1T-NiTe2 by PBEsol+DMFT → largest long-lived d-shell local moment in the paramagnetic state 0.069 μB, largest unscreened (instantaneous) d-shell local moment 1.008 μB, effective mass enhancement 1.133
orthorhombic Au3Cu5 (Cmmm, orthorhombic), (001)-plane biaxial strain: +1.2% by DFT-r2SCAN (remark: without LO-TO splitting) → highest phonon wavenumber at q = 0 (without LO–TO splitting) 201 cm^-1